Calculated properties

| compound | case | method | remark | result |
|---|---|---|---|---|
| gaseous BMeBr2 | name: dibromo(methyl)borane | G0W0@ωB97X-D3(BJ)//ωB97X-D3(BJ) | - | binding energy of occupied level 7 (counted from the highest, with levels of like energy grouped) 14.9 eV; binding energy of occupied level 8 (counted from the highest, with levels of like energy grouped) 15.3 eV; binding energy of occupied level 9 (counted from the highest, with levels of like energy grouped) 16.4 eV |
| gaseous GeCl(NMe2) | name: chloro(dimethylamido)germanium | G0W0@ωB97X-D3(BJ)//ωB97X-D3(BJ) | - | binding energy of occupied level 7 (counted from the highest, with levels of like energy grouped) 15.0 eV; binding energy of occupied level 8 (counted from the highest, with levels of like energy grouped) 15.6 eV; binding energy of occupied level 9 (counted from the highest, with levels of like energy grouped) 16.0 eV; binding energy of occupied level 10 (counted from the highest, with levels of like energy grouped) 17.3 eV |
| gaseous ScCl2(OiPr) | name: dichloro(isopropoxo)scandium | G0W0@ωB97X-D3(BJ)//ωB97X-D3(BJ) | not checked against measurements | binding energy of occupied level 7 (counted from the highest, with levels of like energy grouped) 12.6 eV; binding energy of occupied level 8 (counted from the highest, with levels of like energy grouped) 13.4 eV; binding energy of occupied level 9 (counted from the highest, with levels of like energy grouped) 14.0 eV; binding energy of occupied level 10 (counted from the highest, with levels of like energy grouped) 14.3 eV; binding energy of occupied level 11 (counted from the highest, with levels of like energy grouped) 15.3 eV; binding energy of occupied level 12 (counted from the highest, with levels of like energy grouped) 15.9 eV |
| gaseous Ga(OH)2 | name: dihydroxogallium | G0W0@ωB97X-D3(BJ)//ωB97X-D3(BJ) | not checked against measurements | binding energy of occupied level 7 (counted from the highest, with levels of like energy grouped) 15.8 eV; binding energy of occupied level 8 (counted from the highest, with levels of like energy grouped) 17.4 eV; binding energy of occupied level 9 (counted from the highest, with levels of like energy grouped) 26.8 eV; binding energy of occupied level 10 (counted from the highest, with levels of like energy grouped) 30.6 eV |
| gaseous Cr(CO)6 | name: hexacarbonylchromium | G0W0@ωB97X-D3(BJ)//ωB97X-D3(BJ) | not checked against measurements | binding energy of occupied level 7 (counted from the highest, with levels of like energy grouped) 19.0 eV; binding energy of occupied level 8 (counted from the highest, with levels of like energy grouped) 19.9 eV; binding energy of occupied level 9 (counted from the highest, with levels of like energy grouped) 34.9 eV |
| gaseous HfF3(OH) | name: trifluoro(hydroxo)hafnium | G0W0@ωB97X-D3(BJ)//ωB97X-D3(BJ) | not checked against measurements | binding energy of occupied level 7 (counted from the highest, with levels of like energy grouped) 31.4 eV; binding energy of occupied level 8 (counted from the highest, with levels of like energy grouped) 36.0 eV |
| gaseous NbCl | name: niobium monochloride | G0W0@ωB97X-D3(BJ)//ωB97X-D3(BJ) | not checked against measurements | binding energy of occupied level 7 (counted from the highest, with levels of like energy grouped) 12.2 eV; binding energy of occupied level 8 (counted from the highest, with levels of like energy grouped) 23.7 eV; binding energy of occupied level 9 (counted from the highest, with levels of like energy grouped) 38.0 eV; binding energy of occupied level 10 (counted from the highest, with levels of like energy grouped) 38.8 eV |
| gaseous ScCl2(OtBu) | name: (tert-butoxo)dichloroscandium | G0W0@ωB97X-D3(BJ)//ωB97X-D3(BJ) | not checked against measurements | binding energy of occupied level 7 (counted from the highest, with levels of like energy grouped) 13.0 eV; binding energy of occupied level 8 (counted from the highest, with levels of like energy grouped) 13.6 eV; binding energy of occupied level 9 (counted from the highest, with levels of like energy grouped) 13.7 eV; binding energy of occupied level 10 (counted from the highest, with levels of like energy grouped) 14.5 eV; binding energy of occupied level 11 (counted from the highest, with levels of like energy grouped) 15.9 eV; binding energy of occupied level 12 (counted from the highest, with levels of like energy grouped) 16.3 eV |